[transition-state theory on ωB97M(2)//PBE0-D3(BJ)] gas-phase reaction InH2(tBu) → InH3 + Me2C=CH2 (remark: not checked against measurements): log10 k∞ (s⁻¹) at 200 °C = -4.5, log10 k∞ (s⁻¹) at 300 °C = -1.5, log10 k∞ (s⁻¹) at 400 °C = 0.6
[HSE06] 3C-SiC [F-43m], O on C's site, in its lowest form at each charge (remark: not checked against measurements): formation enthalpy change ΔH_f of the defect (q = +1, E_F = E_VBM) at -1.5% hydrostatic volumetric strain = -25 meV, formation enthalpy change ΔH_f of the defect (q = +1, E_F = E_VBM) at +1.5% hydrostatic volumetric strain = 22 meV, change in defect formation energy at -2% biaxial strain in the (001) plane, most favorable orientation, charge state +1, Fermi level at the VBM = 5 meV, change in defect formation energy at +2% biaxial strain in the (001) plane, most favorable orientation, charge state +1, Fermi level at the VBM = 151 meV, change in defect formation energy at -1% strain under uniaxial stress along [110] for charge state +1, most favorable orientation, Fermi level at the VBM = 50 meV, change in defect formation energy at +1% strain under uniaxial stress along [110] for charge state +1, most favorable orientation, Fermi level at the VBM = 40 meV